First-principles data

| Compound | Symmetry | System | Functional | Remark | Result |
|---|---|---|---|---|---|
| a free-standing (001) film of 4 cation layers cut from polar orthorhombic (Pca21) HfO2 | - | polar axis c, with 2 × (O replaced by 2 F) on each face per 26 Å² cell, faces named by its polarization as cut | r2SCAN on r2SCAN+rVV10 geometries | not checked against measurements; the film left that phase as it relaxed, and what it became depends on the search | surface excess energy per unit area, averaged over the top and bottom surfaces and referenced to the crystal and free HF and H₂O at 0 K -1.612 J/m²; energy measured from bulk monoclinic (P21/c) and reservoirs of free HF and H₂O at 0 K -597.5 meV per cation; vacuum level on the side the polarization points toward minus that on the opposite side 0.00 eV |
| CH₃C(C)N adsorbed on the Mo (321) facet | - | - | rev-vdW-DF2 | this method missed its lab check | E_f [CH₄(g)/NH₃(g)/H₂(g) reference] 1.51 eV |
| gold (Au) | - | Mn substitutional | RPBE | - | on-site magnetic moment of the solute 4.2 Bohr magnetons; total magnetization change on defect formation 4.4 Bohr magnetons |
| silicon carbide (SiC) | P6₃mc | P_C at a single Shockley stacking fault (1SSF) of type (4,2) on (0001), 6H polytype, Zhdanov stacking sequence running towards the silicon face, in the +1 charge state | DFT-r2SCAN | not checked against measurements | dopant segregation energy at the site closest to the fault plane, taken from the side of the polar fault with the lower dopant energy, negative values meaning segregation is favored 0.081 eV; dopant segregation energy at the most favorable site near the fault, taken from the side of the polar fault with the lower dopant energy, negative values meaning segregation is favored -0.029 eV |
| hydrogen-terminated Si(111) surface | - | reaction SiH2(g) + H* → SiH3* (insertion in a surface bond) at a surface Si atom, 1.15 nm² supercell | r2SCAN+rVV10 | a structure isn't fully relaxed | ΔZPE of reaction (separated reactants → product) 0.15 eV |
| elementary step *BO → *B + *O on W(110) | - | - | rev-vdW-DF2 | this method missed its lab check | E_a from the adsorbed reactant 1.03 eV |
| gas-phase dissociative ionization e⁻ + SiMe3(OiPr) → SiMe3 + OiPr⁺ (rearranged) + 2 e⁻ | - | - | ωB97M-V//ωB97X-D3(BJ) | not checked against measurements | thermochemical reaction threshold ΔE(0 K) 10.73 eV |
| unsupported 6-cation-layer (100) slab cleaved from ferroelectric o-ZrO₂ (Pca21) | - | c as the polar axis, uptake of 3 H₂O per surface in a 26 Å² cell | one-shot HSE06 on r2SCAN+rVV10 orbitals and geometries | not checked against measurements; some molecules are loosely bound and turn easily; sensitive to the arrangement of H | Δ(E_vac − E_VBM) relative to the bare film (bulk VBM, mean of the two faces) -1.24 eV |
| cubic yttria | Ia3̄ | defect pair of Al substituting for Y and Si substituting for Y, charge -1, C1 symmetry, local vibrational mode: the 2nd highest of 5 found about its light atoms | RPBE at r2SCAN's lattice | its lab check passed, but had no case like this; the structure may be metastable in r2SCAN | harmonic frequency 658 cm^-1 |
| amorphous Si3N4 with 4.3 NH2 and 4.3 NH per nm² | - | reaction N-H* + SiH2(NEt2)2 → N-SiH2(NEt2)* + HNEt2 (SiH2(NEt2)2 = bis(diethylamino)silane), 2.33 nm² cell, gas at 10 Pa | transition-state theory on optB88-vdW//r2SCAN+rVV10 | not checked against measurements; its edge-sharing tetrahedra may be unusually reactive; one patch of a glass that a learned potential made; the slab has a lower form | log10 k in s⁻¹ for the product desorption step at 250 °C 12.9 |
| the gas-phase abstraction Cu(iPr-amd) + H → Cu(CH3CH(CH3)NC(CH3)NC(CH3)CH3) + H2 | - | iPr-amd: N,N'-diisopropylacetamidinate | ωB97X-D3(BJ) | - | ΔS‡(298 K, 1 bar) relative to separated reactants on the doublet surface -111.0 J/(mol K); ZPE correction to the doublet barrier height measured from the isolated reactants 0.4 kJ mol⁻¹ |
| bare Ru(0001) | - | reaction Mo(MeCp)(CO)2(NO) → Mo(MeCp)(CO)2* + NO* (Mo(MeCp)(CO)2(NO) = dicarbonyl(methylcyclopentadienyl)(nitrosyl)molybdenum), 1.01 nm² cell, gas at 10 Pa | transition-state theory on optB88-vdW//r2SCAN+rVV10 | r2SCAN+rVV10 missed its lab check on sticking probabilities; the product can fall back, so it assumes a further step that takes 1 s; with estimated vibrations | lg(r_net / s⁻¹) per site, competing pathways excluded, T = 150 °C -3.6; lg(r_net / s⁻¹) per site, competing pathways excluded, T = 250 °C -2.6; lg(r_net / s⁻¹) per site, competing pathways excluded, T = 350 °C -1.9; lg(r_net / s⁻¹) per site, competing pathways excluded, T = 450 °C -1.4 |